Computed values

r2SCAN+rVV10 predicts that the reaction O-H* + Ru(tmm)(CO)3 → O-Ru(CO)3(tmm·H)* (Ru(tmm)(CO)3 = tricarbonyl(trimethylenemethane)ruthenium) at a full inhibitor layer of 3-hexyne (bound by hexyne + H* → C6H11*; 3.1 per nm²) on TiN(111) with a full monolayer of O at the next-layer N lattice sites and 1/3 ML H bonded to O (surface cell area 1.62 nm²) (remark: not checked against measurements; a structure isn't fully relaxed; from a constrained structure, not a true saddle; other bonds change too) has an ETS relative to the separated reactants of 2.82 eV, an Ea from the adsorbed state of 3.27 eV and a ΔE‡ shift of the TS level by the inhibitor (inhibited − uninhibited, best site on each) of 1.98 eV.
transition-state theory on HSE06-D3(BJ)//r2SCAN+rVV10 predicts that the reaction MoOCl4 → MoOCl3* + Cl* (opening one of the surface's Si-O bonds) on α-cristobalite SiO2(101) surface with 4.9 Cl atoms per nm² (supercell area 1.63 nm², p_gas = 10 Pa) (remark: r2SCAN+rVV10 missed its lab check on sticking probabilities; a lower path may exist; the product can fall back, so it assumes a further step that takes 1 s; with estimated vibrations) has a log10 of the net turnover frequency in s⁻¹ at 150 °C, neglecting competing reactions of -37.4, a log10 of the net turnover frequency in s⁻¹ at 250 °C, neglecting competing reactions of -30.6, a log10 of the net turnover frequency in s⁻¹ at 350 °C, neglecting competing reactions of -25.9 and a log10 of the net turnover frequency in s⁻¹ at 450 °C, neglecting competing reactions of -23.4.